Simulation summary

BaNiRuP2 [I-4m2]; r2SCAN; G 44.7 GPa; Young's modulus (Y) 114 GPa; transverse contraction ratio 0.28; ρ 6.26 g/cm3; bulk modulus under hydrostatic loading 86.1 GPa; universal anisotropy factor A_U 0.23
AgCuHgSiSe4 [I-4]; r2SCAN; G 19.0 GPa; Young's modulus (Y) 51.5 GPa; transverse contraction ratio 0.36; ρ 6.17 g/cm3; bulk modulus under hydrostatic loading 59.9 GPa; universal anisotropy factor A_U 0.79
Y3PdPt2InSn2 [Amm2]; r2SCAN; G 47.8 GPa; Young's modulus (Y) 125 GPa; transverse contraction ratio 0.31; ρ 9.53 g/cm3; bulk modulus under hydrostatic loading 110 GPa; universal anisotropy factor A_U 1.1
iodine trioxide [P-1]; r²SCAN+rVV10; G 22.3 GPa; Young's modulus (Y) 58.0 GPa; transverse contraction ratio 0.30; ρ 5.42 g/cm3; bulk modulus under hydrostatic loading 40.8 GPa; universal anisotropy factor A_U 2.6
LaMgRh2Ga2 [P-3m1]; r2SCAN; G 44.8 GPa; Young's modulus (Y) 117 GPa; transverse contraction ratio 0.31; ρ 7.39 g/cm3; bulk modulus under hydrostatic loading 99.4 GPa; universal anisotropy factor A_U 1.1
AgCo2Se4 [Fd-3m]; r2SCAN; G 24.0 GPa; Young's modulus (Y) 66.4 GPa; transverse contraction ratio 0.38; ρ 6.72 g/cm3; bulk modulus under hydrostatic loading 92.4 GPa; universal anisotropy factor A_U 0.02
Ba7Ga4Sb9 [Pmmn]; r²SCAN+rVV10; G 16.5 GPa; Young's modulus (Y) 42.8 GPa; transverse contraction ratio 0.29; ρ 5.54 g/cm3; bulk modulus under hydrostatic loading 33.5 GPa; universal anisotropy factor A_U 1.2 [experiment: density 5.54 g/cm³ (orthorhombic, experimental, not from X-ray cell)]
SrBi6V4O20 [P-1]; r2SCAN; G 30.5 GPa; Young's modulus (Y) 76.1 GPa; transverse contraction ratio 0.25; ρ 6.70 g/cm3; bulk modulus under hydrostatic loading 48.0 GPa; universal anisotropy factor A_U 1.5
beryllium selenide [P63/mmc]; r2SCAN; G 21.4 GPa; Young's modulus (Y) 59.5 GPa; transverse contraction ratio 0.39; ρ 4.92 g/cm3; bulk modulus under hydrostatic loading 92.5 GPa; universal anisotropy factor A_U 7.9 [experiment: BeSe (sphalerite, F-43m): density 4.315 g/cm³; BeSe (zincblende, F-43m): bulk modulus 92 GPa]
CHCuN7 [P212121]; r²SCAN+rVV10; G 16.8 GPa; Young's modulus (Y) 41.6 GPa; transverse contraction ratio 0.24; ρ 2.47 g/cm3; bulk modulus under hydrostatic loading 26.5 GPa; universal anisotropy factor A_U 0.97
zinc diarsenide [P43212]; r2SCAN; G 35.7 GPa; Young's modulus (Y) 89.8 GPa; transverse contraction ratio 0.26; ρ 5.11 g/cm3; bulk modulus under hydrostatic loading 61.4 GPa; universal anisotropy factor A_U 0.25 [experiment: ZnAs2 (P21/c): bulk modulus 56 GPa; ZnAs2 (orthorhombic): density 5.08 g/cm³]
Ca3Rh2Zn4 [C2/m]; r2SCAN; G 25.7 GPa; Young's modulus (Y) 66.8 GPa; transverse contraction ratio 0.30; ρ 5.33 g/cm3; bulk modulus under hydrostatic loading 54.6 GPa; universal anisotropy factor A_U 0.53
YIr2B2C [I4/mmm]; r2SCAN; G 70.9 GPa; Young's modulus (Y) 194 GPa; transverse contraction ratio 0.37; ρ 11.2 g/cm3; bulk modulus under hydrostatic loading 242 GPa; universal anisotropy factor A_U 1.7
D03 PrMg3; r2SCAN; G 29.7 GPa; Young's modulus (Y) 71.4 GPa; transverse contraction ratio 0.20; ρ 3.46 g/cm3; bulk modulus under hydrostatic loading 40.1 GPa; universal anisotropy factor A_U 0.91 [experiment: density 3.485 g/cm³ (Fe3Al type, single crystal)]
Ce(SO4)(OH) [P21/c]; r²SCAN+U; G 32.9 GPa; Young's modulus (Y) 87.1 GPa; transverse contraction ratio 0.32; ρ 4.44 g/cm3; bulk modulus under hydrostatic loading 82.2 GPa; universal anisotropy factor A_U 1.5
Y4Zr3O12 [P1]; r2SCAN; G 79.3 GPa; Young's modulus (Y) 207 GPa; transverse contraction ratio 0.30; ρ 5.48 g/cm3; bulk modulus under hydrostatic loading 174 GPa; universal anisotropy factor A_U 0.30